AsSe2 in C2/m, sheet, 3 layers / PBEsol+D3 / ionization energy: 4.97 eV
Cu2ZnSiO4(010) surface in C2/m, thickness t = 7.0 Å / DFT (r2SCAN) / ionization energy: 4.86 eV
SiSn(001) surface in Pnnm, H-capped slab of thickness 10.6 Å / HSEsol / ionization energy: 5.00 eV
YbH2O2Cl in P21/m, (010) surface, 3.5 Å film / DFT (r2SCAN) (remark: 4f levels left out) / ionization energy: 7.12 eV
Cd3Hg2Se5(11-20) surface in R3m, thickness t = 8.6 Å / AM05 / ionization energy: 5.38 eV
CaBi2S4, nanosheet / DFT (r2SCAN) / ionization energy: 6.76 eV
SiSTe in P21/c, nanosheet, number of layers: 2 / rev-vdW-DF2 / ionization energy: 5.67 eV
Mg2BN2Br in C2/c, (010) surface, 9.9 Å film / DFT (PBEsol) / ionization energy: 5.26 eV